First-principles data

With DFT-r2SCAN, we obtain for Ga$_{2}$PdRu (Fm$\bar{3}$m, no. 225) a formation energy of -0.5 eV per atom.
With vdW-DF3-opt2, we obtain for DyLiS$_{2}$ (R$\bar{3}$m, no. 166) a formation energy of -1.9 eV per atom.
Calculations on InYRa$_{2}$O$_{5}$ (P2$_{1}$/m, no. 11) with DFT-r2SCAN yield a formation energy of -2.8 eV per atom.
Calculations on OsNbB (Pnma, no. 62) with DFT-PBE yield a formation energy of -0.4 eV per atom.
With DFT-r2SCAN, we obtain for ErKBr$_{4}$ (P2/c, no. 13) a formation energy of -2.1 eV per atom.
Calculations on Li$_{2}$OHI (Pnma, no. 62) with r2SCAN+rVV10 yield a formation energy of -1.6 eV per atom.
Calculations on RuMg (Pm$\bar{3}$m, no. 221) with DFT-r2SCAN yield a formation energy of 0.3 eV per atom.
Calculations on HgK$_{2}$SiO$_{4}$ (I$\bar{4}$, no. 82) with r2SCANh yield a formation energy of -2.0 eV per atom.